Calculated properties

Q: What does rev-vdW-DF2 give for the reaction Mo((CH3)3CN)2(N(CH3)2)2* → Mo((CH3)3CN)(N(CH3)2)2* + (CH3)3CN* on Mo(321) (remark: this method missed its lab check; no saddle was found on the path)?
A: The energy of the proposed path's top above the adsorbed reactant is 0.16 eV and the energy of the proposed path's top relative to the gas-phase reactant is -4.45 eV.

Q: What does r2SCAN+rVV10//rev-vdW-DF2 give for the reaction Ru(CH3)(Cp)* → Ru(Cp)* + CH3* on Ru(0001) (remark: the same calculation in rev-vdW-DF2 missed its lab check; no saddle, as the path falls straight to the products)?
A: The energy of the proposed path's top above the adsorbed reactant is 0.34 eV.